First-principles data

1. Au5CoNi2 (space group I4/mmm): PET-OMat-S (machine-learned potential) polycrystalline shear modulus in the Voigt-Reuss-Hill approximation 32.70 GPa, E_VRH 91.28 GPa, elastic modulus C11 177.9 GPa, elastic modulus C12 120.3 GPa, elastic modulus C13 137.7 GPa, elastic modulus C33 163.2 GPa
2. V₄Pd₅Pt₃ (space group C2, No. 5): DFT (PBEsol) ΔHf -0.4 eV per atom
3. C₇H₆N₄Te₃ (space group P1̄, No. 2): PET-MAD-S 1.6+D3(BJ) (machine-learned potential) bulk modulus K 8 GPa
4. ordered Cd₀.₂₅Hg₀.₂₅Zn₀.₅Te (space group Aem2, No. 39), Cm configuration, 62% heteroatomic pairs: HSE06 hybrid DFT ΔHf -0.5 eV per atom
5. WAs (space group I4₁md, No. 109): HSE06 hybrid DFT computed bandgap energy 0.0 eV
6. ordered W₀.₅Mo₀.₅IrCo₂ (space group Amm2, No. 38): HSE06 hybrid DFT computed bandgap energy 0.0 eV
7. Hf₇AlN₂ (space group Fm3̄m, No. 225), in the unit cell of Ti₇AlN₂: BEEF-vdW bulk modulus K 337 GPa
8. Mn2Al2Si (space group P-3m1): r²SCAN+SOC net spin moment 1.0 μB/atom
9. ordered In₀.₂Ga₀.₂Al₀.₆Sb (space group R3m, No. 160), R3m configuration, 21% heteroatomic pairs: sX-LDA (remark: doubtful: it includes the strain energy of another functional's geometry) total energy with respect to the R3m configuration with 14% unlike-atom pairs 0.241 meV atom⁻¹
10. ordered AlTe₀.₅Se₀.₂₅S₀.₂₅ (space group R3m, No. 160): r²SCAN+rVV10 atomic volume 27 Å^3/atom
11. ordered CuIn₀.₅Al₀.₅O₂ (space group P2/m, No. 10), external pressure of 3 GPa: mBJ (remark: doubtful) mh* (harmonic average over directions) 1.341 mₑ
12. Hf₂NbSe₂Te₄ (space group P3m1, No. 156), (0001) plane strained biaxially by +4.5%, remaining dimensions unchanged: MN12-SX computed bandgap energy 0.0 eV
13. AlAsSiS (space group P3m1, No. 156), +1% isotropic strain within the (0001) plane: LAK strong optical absorption onset E_onset at 10 μm⁻¹ 3.140 eV, reflectivity at 589 nm 23.67 %, RI at 589 nm 2.895, extinction coefficient k at 589 nm 0.000, RI at 193 nm 2.462, extinction coefficient k at 193 nm 1.791
14. Sr₄Te₃ (space group R3̄m, No. 166), uniaxial strain ε = -1.6% along [11̄00]: MACE-MPA-0+D3(BJ) (machine-learned potential) atomic volume 40 Å^3/atom
15. α-PbO2-type silicon(IV) oxide: DD-RSH-CAM computed bandgap energy 10.1 eV [observed: SiO2 (phase not stated): band gap = 9.0 eV (300 K)]
16. Mg₅Y (space group P4/mmm, No. 123): vdW-DF-cx electronic density of states near the Fermi level (within about 0.2 eV) 0.561 states/eV per atom
17. Fe₃GaIn₂ (space group P4/mmm, No. 123): r2SCAN meta-GGA (remark: doubtful: it relaxed to a cell whose proportions differ from the given one's by over 8%) atomic volume 15 Å^3/atom
18. Mn₅B₂ (space group C2/c, No. 15): r2SCAN meta-GGA (remark: doubtful) atomic volume 11 Å^3/atom
19. ordered Ti₀.₂₅Zr₀.₇₅S₀.₂₅Se₁.₇₅ (space group P3m1, No. 156), (0001) plane strained biaxially by +3.6%, remaining dimensions unchanged: HSE06+D3 average nearest-neighbor distance 2.659 angstrom, shortest Ti–X distance (X in the first shell) 2.614 angstrom, largest Ti–ligand distance in the first coordination shell 2.615 angstrom
20. Ru₇Si₂O₁₂ (space group C2/c, No. 15): HSE06 hybrid DFT (remark: doubtful: a missing or small moment may come from starting with too little spin, or none) ΔHf -1.0 eV per atom
21. AgGaSe₂O₈ (space group C2/m, No. 12), uniaxial strain ε = +1.2% along [001]: HSE06 hybrid DFT (remark: doubtful) mh* (harmonic average over directions) 3.400 mₑ
22. MgIr₂Sn₂ (space group P3̄m1, No. 164): r2SCAN meta-GGA elastic modulus C33 293.6 GPa, elastic modulus C44 55.41 GPa, Poisson's ratio (Voigt–Reuss–Hill average) 0.316, aggregate compressional wave velocity VP 4.375 km s⁻¹, polycrystalline transverse sound velocity 2.268 km s⁻¹, Debye temperature from elastic constants 284.2 K
23. ordered WS₁.₅Se₀.₅ (space group R3m, No. 160), -1.2% isotropic strain within the (0001) plane: PET-MAD-S 1.6+D3(BJ) (machine-learned potential) atomic volume 18 Å^3/atom
24. Ca2Cr2O5 (space group P4/mmm): MACE-MPA-0 (machine-learned potential) (remark: not the ground state) atomic volume 12 Å^3/atom
25. RuWMoO8 (space group Cm), +1.5% biaxial strain in the (100) plane: mTASK electronic density of states near the Fermi level (within about 0.4 eV) 0.187 states/eV per atom
26. Ag₂TiSe₃ (space group Cmc2₁, No. 36), in the unit cell of Ag₂SnSe₃: HSE06 hybrid DFT computed smallest direct gap 1.481 eV
27. ordered In₀.₂₅Ga₀.₇₅P₀.₅Sb₀.₅ (space group Cmm2, No. 35), uniaxial strain ε = -3% along [100]: DFT (PBEsol) energy relative to the unstrained structure 6.856 meV atom⁻¹, uniaxial tensile stress (negative in compression) -2.615 GPa
28. KScTi₂O₆ (space group P4/mmm, No. 123), external pressure of 6 GPa: r2SCAN meta-GGA lattice parameter along the a axis 3.809 angstrom, lattice parameter c 7.571 angstrom, calculated density 4.169 g cm⁻³, average nearest-neighbor distance 2.043 angstrom, mean Ti-site bond distance (CN = 6) 1.913 angstrom
29. MnFe₈Pt₃Pd₄ (space group P4mm, No. 99), in the unit cell of MnFe₈Co₃Pd₄: optB88-vdW electronic density of states near the Fermi level (within about 0.4 eV) 0.977 states/eV per atom, spin polarization around the Fermi energy -28.72 %, largest atomic spin magnetic moment 2.742 μ_B
30. ordered Ti₀.₂₅Zr₀.₇₅Se₁.₅Te₀.₅ (space group P3m1, No. 156), external pressure of 4.5 GPa: PBEsol+DMFT long-time d-shell moment in the paramagnet (maximum over sites) 0.084 μ_B, maximum instantaneous local moment of a d shell 1.516 μ_B, quasiparticle mass enhancement 1.062
31. carbon bisulfide (space group Pa3̄, No. 205), +0.8% isotropic strain within the (001) plane: rev-vdW-DF2 computed smallest direct gap 3.117 eV
32. Cu₂BiScSe₄ (space group Amm2, No. 38): HSE06 hybrid DFT computed bandgap energy 1.0 eV